Simulation summary

Q: What does HSE06 on r2SCAN geometries give for an O atom (bonded to 2 Ga; to 1 In and 2 Ga without the defect; 3.68 Å from the defect) at interstitial H (charge +1; as a hydroxyl; nearest metals Ga at 2.4 Å, Ga at 2.5 Å, Ga at 2.7 Å, Ga at 2.7 Å and In at 3.5 Å) in amorphous indium gallium oxide with an atomic In:Ga ratio of 1:5 (remark: such values missed their lab check; a learned potential made the glass; includes a lasting rearrangement of the glass; the sign means little, as η is near 1)?
A: The ¹⁷O quadrupolar coupling constant C_Q is -5.25 MHz.

Q: What does HSE06 on r2SCAN geometries give for an O atom (of a hydroxyl; neighbours Ga at 1.88 Å (which has 4 O), In at 2.15 Å (6 O); H at 0.975 Å; 0.98 Å from the defect) at interstitial H (charge +1; as a hydroxyl; nearest metals Ga at 2.4 Å, Ga at 2.6 Å, In at 2.7 Å, Ga at 2.8 Å and Ga at 3.0 Å) in amorphous oxide with a metal composition of In:Ga:Zn = 2:3:1 (remark: such values missed their lab check; a learned potential made the glass; the sign means little, as η is near 1)?
A: The ¹⁷O quadrupolar coupling constant C_Q is 6.46 MHz and the asymmetry ηQ of the quadrupole coupling tensor is 0.84.

Q: What does LAK on r2SCAN geometries give for an O atom (bonded to 1 In, 1 Ga and 1 Zn; 3.34 Å from the defect) at an O vacancy (charge 0; the missing O was bonded to 2 In and 2 Zn; nearest metals In at 1.6 Å, Zn at 1.8 Å, In at 2.3 Å, Zn at 2.5 Å and Zn at 3.4 Å) in amorphous oxide with a metal composition of In:Ga:Zn = 2:1:3 (remark: such values missed their lab check; a learned potential made the glass)?
A: The ¹⁷O quadrupolar coupling constant C_Q is 2.85 MHz.

Q: What does r2SCAN with semicore states give for an O atom (bonded to 3 Ga at 1.82 to 2.09 Å) (the higher in coupling of 2 such) in am-Ga₂O₃ (defect-free, quenched sample 6) (remark: such values missed their lab check; a learned potential made the glass)?
A: The ¹⁷O quadrupolar coupling constant C_Q is 5.63 MHz.

Q: What does DFT (r2SCAN) give for an O atom (bonded to 2 In and 1 Ga; 3.18 Å from the defect) at an O vacancy holding one H (charge +1; as H on metal; the missing O was bonded to 4 In; nearest metals In at 2.0 Å, In at 2.2 Å, In at 2.2 Å, In at 2.3 Å and Ga at 3.3 Å) in amorphous In-Ga-Zn oxide (In:Ga:Zn = 3:2:1) (remark: such values missed their lab check; a learned potential made the glass)?
A: The ¹⁷O quadrupolar coupling constant C_Q is 4.85 MHz and the asymmetry ηQ of the quadrupole coupling tensor is 0.41.

Q: What does HSE06 on r2SCAN geometries give for an O atom (bonded to 4 Zn; 3.38 Å from the defect) at an O vacancy with one H 3.4 Å away (charge -1; as H on metal; the missing O was bonded to 4 Zn; the metals nearest to the vacant site are In at 1.8 Å, Zn at 1.9 Å, Zn at 1.9 Å, Zn at 2.7 Å and Zn at 3.1 Å) in amorphous In-Zn oxide (In:Zn = 1:3) (remark: such values missed their lab check; a learned potential made the glass; it may ionize in a larger cell; metals trap two of the electrons, and in HSE06 such forms are almost never as stable as charge +1)?
A: The ¹⁷O quadrupolar coupling constant C_Q is 2.69 MHz.

Task: estimate the LAK on r2SCAN geometries result for an O atom (bonded to 2 In and 1 Ga; to 3 In and 1 Ga without the defect; 2.62 Å from the defect) at an O vacancy (charge 0; the missing O was bonded to 3 In and 1 Ga; nearest metals In at 1.5 Å, In at 2.4 Å, Ga at 2.5 Å, In at 2.6 Å and In at 2.8 Å) in amorphous indium gallium oxide with an atomic In:Ga ratio of 3:1 (remark: such values missed their lab check; a learned potential made the glass; it may ionize in a larger cell; includes a lasting rearrangement of the glass; the sign means little, as η is near 1).
Answer: ¹⁷O quadrupolar coupling constant C_Q -2.96 MHz

Task: estimate the DFT (r2SCAN) result for an O atom (bonded to 3 In and 1 Ga; 3.28 Å from the defect) at an O vacancy (charge +2; the missing O was bonded to 2 In and 1 Ga; nearest metals In at 2.3 Å, Ga at 2.6 Å, In at 2.8 Å, Zn at 3.0 Å and In at 3.8 Å) in amorphous oxide with a metal composition of In:Ga:Zn = 4:1:1 (remark: such values missed their lab check; a learned potential made the glass).
Answer: ¹⁷O quadrupolar coupling constant C_Q 2.90 MHz and asymmetry ηQ of the quadrupole coupling tensor 0.53